formula  case  method  remark  BE(Ir 4f7/2) relative to the Fermi edge with single-line experimental calibration [eV]  ΔBE(Ir 4f7/2) vs. the substrate peak [eV]
Ir(111)-(2×2) with 0.25 ML of O in fcc sites  surface Ir atom (bonded to 9 Ir, and to N of the adsorbate; 1.1 Å below the adsorbate-free surface's top heavy atom) beside intact adsorbed pyridine, at a coverage of 0.98/nm²  PBEsol ΔSCF on r2SCAN+rVV10 geometries  its lab check passed, but had no case like this; at best metastable, as a reacted form is lower  60.53  -0.28